Computed values

[rev-vdW-DF2] C* on Rh(111) with 5.0 pre-adsorbed CH3C* per nm², 1.01 nm² cell: shortest bond from adsorbate C to surface Rh = 1.87 Å